Computed values

1. clean Co(0001) surface, tricarbonyl(trimethylenemethane)ruthenium adsorbed on a full inhibitor layer of ethanol (bound by EtOH → C2H5O* + ½ H2; 5.4 per nm²), 1.47 nm² cell, gas at 10 Pa: transition-state theory on optB88-vdW//r2SCAN+rVV10 (remark: not checked against measurements; with estimated vibrations) base-10 logarithm of the equilibrium fractional coverage of the intact adsorbate at 250 °C, without reactions -9.8
2. BHF$_{2}$(ads) on Ir(211): rev-vdW-DF2 (remark: some starts fell apart, so it may be short-lived) change in zero-point vibrational energy (ZPVE) upon adsorption 0.02 eV, net charge of the adsorbed species by Bader analysis -0.04 e, change in work function due to adsorption of one adsorbate per 1.09 nm² -0.06 eV, top harmonic vibrational frequency of the adsorbed species 2614 cm⁻¹
3. a free-standing (111) film of 5 cation layers cut from polar orthorhombic (Pca21) HfO2, polar axis c, with 6 H2O taken up on each face per 45 Å² cell: one-shot HSE06 on r2SCAN+rVV10 orbitals and geometries (remark: not checked against measurements) parent-crystal ΔE vs. bulk monoclinic (P21/c) 71.9 meV per cation
4. elementary step CH$_{3}$N(CH$_{3}$)CH$_{2}$CHN(CH$_{3}$)CH$_{3}$* + O* → CH$_{3}$N(CH$_{3}$)CH$_{2}$CN(CH$_{3}$)CH$_{3}$* + OH* on Ni(111): RPBE//rev-vdW-DF2 (remark: not checked against measurements) ΔE$_{r}$ (each adsorbed species calculated separately) 0.02 eV
5. gas-phase dissociation Mo(PMe3) → Mo + PMe3: CCSD(T)//ωB97X-D3(BJ) (remark: not checked against measurements; a ground state's spin is unsure) bond dissociation energy D_0 0.43 eV
6. Li and Nb co-doped wurtzite GaN (16.7% and 16.7% of cation sites, respectively), stress-free, one quasi-random Ga32Li8Nb8N48 cell: r2SCAN+rVV10 (remark: not checked against measurements; the gap is narrow, which makes responses unsure) ε$_{11}$^S (static, ⊥ c) 13.12, ε$_{zz}$ (static, z ∥ c) at constant strain 18.20
7. the gas-phase dissociative electron attachment e⁻ + InF3(NHMe2) → InF3⁻ + HNMe2: PBE0-D3(BJ)//ωB97X-D3(BJ) (remark: not checked against measurements) thermochemical onset at 0 K -0.87 eV
8. gas-phase reaction Zr(GeH3)(NMe2)3 → Zr(NMe2)3 + GeH3: PBE0-D3(BJ) (remark: not checked against measurements) bond strength as the dissociation enthalpy at T = 298 K 276.3 kJ mol⁻¹, reaction entropy ΔS$_{r}$ (298 K, 1 bar) 164 J/(mol K)
9. Me2AlCl on bare GaSb(110), coverage 0.63 per nm², intact: r2SCAN+rVV10 (remark: this method missed its lab check) E$_{ad}$ with ½ E([AlMe2Cl]2) as the gas-phase reference -0.66 eV
10. diamond cubic Si (space group Fd-3m), Sb on Si's site, in the growth that favours it most, with chemical potentials relative to the elements of 0 eV for Sb and 0 eV for Si: r2SCAN with HSE06 band edges + a hydrogenic model with r2SCAN's band mass (remark: not checked against measurements) formation energy in the 0 charge state with the Fermi level at the valence band maximum 1.22 eV
11. clean Mo(110) surface, reaction Mo(CO)6 → Mo(CO)5* + CO* at a full inhibitor layer of benzenethiol (bound by PhSH → C6H5* + S* + ½ H2; 2.0 per nm²), 1.54 nm² cell: r2SCAN+rVV10 Bader charge on the reacting C atom in the transition state 0.17 e
12. ionizing electron–ZrCl(OH) collision producing ZrCl + OH⁺ + 2e in the gas phase: r2SCAN-D4//ωB97X-D3(BJ) (remark: not checked against measurements; a ground state's spin is unsure) thermochemical onset at 0 K 18.50 eV
13. reaction Ru(EtCp)(dmpd)* → Ru(CH3C(CH)CHC(CH2)CH3)(EtCp)* + H* on Ru(0001) precovered with 3.8 NH per nm², 1.59 nm² cell, dmpd: 2,4-dimethylpentadienyl: optB88-vdW//rev-vdW-DF2 (remark: the same calculation in rev-vdW-DF2 missed its lab check on clean surfaces' barriers) activation energy (E$_{a}$) relative to the adsorbed reactant state 0.82 eV, coverage-induced shift of the transition-state energy from its clean-surface value, both relative to the gas phase 0.82 eV
14. gas-phase reaction Be(OH)2 → Be(OH) + OH: a collision-limit estimate on PBE0-D3(BJ) (remark: not checked against measurements) upper limit of log10 k∞ (k∞ in s⁻¹) at 200 °C -43.7, upper limit of log10 k∞ (k∞ in s⁻¹) at 300 °C -33.0, upper limit of log10 k∞ (k∞ in s⁻¹) at 400 °C -25.6
15. amorphous Al2O3 with 7.2 OH per nm², MoOF4 adsorbed on a full inhibitor layer of aniline (bound by aniline + OH* → C6H6N* + H2O; 4.5 per nm²), 1.11 nm² cell: transition-state theory on r2SCAN+rVV10 (remark: not checked against measurements; one patch of a glass that a learned potential made; the slab has a lower form; with estimated vibrations) lg(k$_{des}$/s⁻¹), molecular desorption, T = 250 °C 12.8
16. Ge2 Rh2 Y1 (space group #139), r2SCAN structure: HSE06 hybrid DFT ballistic conductance per unit area across the (001) plane 0.546 ×10¹⁵ S/m², ballistic conductance per unit area across the (100) plane 0.361 ×10¹⁵ S/m², ballistic conductance per unit area across the (110) plane 0.351 ×10¹⁵ S/m², ballistic conductance per unit area across the (101) plane 0.393 ×10¹⁵ S/m², ballistic conductance per unit area across the (111) plane 0.376 ×10¹⁵ S/m²
17. 180° domain wall on (010) in ferroelectric orthorhombic Pca2_1 Hf$_{0.5}$Zr$_{0.5}$O$_{2}$ with La substituted for Hf at the wall, with the tetragonal pattern reversed and the polar layers in register, which is locally Pbca, cations ordered in planes that alternate along c, at +1% biaxial strain across the polar axis, charge -1, defect at (0, 0, 0) of the non-polar parent's cell, one defect per 53 Å² of wall, wall moving with oxygen crossing the cation plane: r2SCAN on r2SCAN+rVV10 geometries (remark: not checked against measurements) total barrier to moving the same area of domain wall with no defect present 0.820 eV
18. W(110), with half a layer of O in threefold hollows (2×1), etch step *W + *OH + HF(g) → *W-F + H2O(g) (HF turning OH into H2O; once the site has reacted with 1 HF), 1.13 nm² cell: rev-vdW-DF2//r2SCAN+rVV10 (remark: not checked against measurements; a better way to the gas may need less) E$_{des}$(product) 0.98 eV
19. (3 NH$_{2}$ + 1 NH$_{3}$) per 4 top Al atoms on AlN(0001), reaction Ru(dmbd)(CO)3 → Ru(dmbd)(CO)2* + CO (Ru(dmbd)(CO)3 = tricarbonyl(2,3-dimethylbutadiene)ruthenium), 1.00 nm² cell: r2SCAN+rVV10 (remark: not checked against measurements; the polar slab has an unscreened field) energy of the adsorbed products relative to the separated reactants 0.65 eV, overall reaction energy, separated reactants to separated products 0.86 eV, ΔE$_{r}$ for non-interacting reactants going to non-interacting products, with the surface annealed 0.63 eV, energy of desorption of the volatile product 0.22 eV
20. atomic O adsorbed on Cu(100), with half a layer of Cl in fourfold hollows (c(2×2)), coverage 0.99 per nm²: r2SCAN+rVV10 (remark: not checked against measurements) binding energy to the surface (negative if bound) -3.90 eV, adsorption energy using one-half the total energy of free O$_{2}$ as the zero -1.07 eV
21. palladium (space group #225), coherent (111) twin boundary, under 3% tensile strain along the plane's normal, counting the work against that constant stress: r2SCAN meta-GGA (remark: rough) expansion normal to the fault plane 0.02 Å
22. clean Ge$_{0.875}$Sn$_{0.125}$(001)-(2×1) surface of a layer commensurate with the germanium lattice (−1.9% in-plane strain), reaction BH3(g) → BH2* + H* (dissociative adsorption) at the two atoms of one dimer (bare Ge and bare Ge), 2.56 nm² cell: r2SCAN+rVV10 (remark: this method missed its lab check on barriers; one random arrangement of the alloy; other bonds change too) reverse barrier 0.11 eV
23. fluorine-modified NiSi(010) (initially bare, 14.2 adsorbed F/nm², Pnma indexing with b as the smallest lattice constant), reaction F(g) → F(surface), 1.13 nm² cell: RPBE//r2SCAN+rVV10 (remark: not checked against measurements; a rebuilt layer, which a real surface needn't reach; the starting surface has a lower form) ΔE$_{r}$ averaged over coverage from 0 to this value -4.62 eV
24. vacancy-compensated Sc-doped Pca2₁ Hf$_{0.5}$Zr$_{0.5}$O$_{2}$, Sc on 6.25% of cation sites and vacancies on 1.56% of O sites, (001) film at -2% biaxial strain, one quasi-random Hf15Zr15Sc2O63 cell, uniform polarization reversal with oxygen crossing the cation planes, through Pbcm: HSE06 on r2SCAN+rVV10 geometries theoretical energy gap (at the transition state) 4.81 eV